Calculated properties

Formula & System & Method & Remark & Result \\
\hline
bare Pt(111) & MoO2Cl2 adsorbed on a full inhibitor layer of aniline (bound by aniline → aniline*; 1.8 per nm²), less one molecule per cell,, 1.67 nm² cell, gas at 10 Pa & transition-state theory on r2SCAN+rVV10 & not checked against measurements; with estimated vibrations & log10(equilibrium coverage) of the molecularly adsorbed species at 400 °C, as a fraction of sites and with reactions neglected 0.0 \\
the gas-phase abstraction Ti(CH3)Cl3 + H → Ti(CH3)Cl2 + HCl & - & ωB97X-D3(BJ) & - & Ti–Cl bond distance (reacting bond, first reactant) 2.17 Å; Mayer bond order (MBO) of the reactive Ti–Cl bond in the first reactant 1.15; Hirshfeld charge of Ti in the first reactant 0.45 e \\